First-principles data

Q: What does r2SCAN give for defect chalcopyrite HgGa2S4 (space group I-4)?
A: The energy of formation is -0.7 eV/atom.

Task: estimate the AFQMC on cohesion (with the RPA's size correction) result for Bi2Ba3O8 (space group R-3m).
Answer: cohesive energy by AFQMC 4.449 eV per atom and share of the cohesive energy that comes from correlation 52 %

Task: estimate the HSE06 result for LaAs2 (lanthanum diarsenide) (space group P21/c).
Answer: net moment 0.0 μB/atom

Task: estimate the r2SCAN result for Ru2ScSi2 (space group I4/mmm).
Answer: energy of formation -0.8 eV/atom

Q: What does r2SCAN give for Mg2SrH6 (space group P4/mmm)?
A: The density is 2.07 g/cm³, the energy above competing phases is 2 meV/atom and the cohesive energy is 2.55 eV/atom.

Task: estimate the r2SCAN+rVV10 result for Bi2SrO6(0001) surface (space group P-31m).
Answer: ionization energy 5.6 eV

Task: estimate the r2SCAN result for CuCoHf2Ge2 (space group P3m1).
Answer: shear modulus 91 GPa and Young's modulus 227 GPa

Task: estimate the r2SCAN result for half-Heusler VRuSb (space group F-43m).
Answer: net moment 0.0 μB/atom